Computed values

ordered Mg0.25Zn0.75Te [I-42m], carriers: holes; a model fitted to full electron-phonon transport (PBEsol, on bands fitted to HSE06's, with spin-orbit coupling); optimised power factor S²σ for hole doping (directional mean, model calibrated on full matrix elements): 11 μW/(cm K²)
BaMg2P2 [P-3m1]; a model fitted to full electron-phonon transport (PBEsol, on bands fitted to HSE06's, with spin-orbit coupling); optimised power factor S²σ for hole doping (directional mean, model calibrated on full matrix elements): 10 μW/(cm K²)
rh-indium sesquioxide; a model fitted to full electron-phonon transport (PBEsol, on bands fitted to HSE06's); optimised power factor S²σ for hole doping (directional mean, model calibrated on full matrix elements): 16 μW/(cm K²)
ordered CdSe0.5S0.5 [P3m1]; a model fitted to full electron-phonon transport (PBEsol, on bands fitted to HSE06's, with spin-orbit coupling); optimised power factor S²σ for hole doping (directional mean, model calibrated on full matrix elements): 4.5 μW/(cm K²)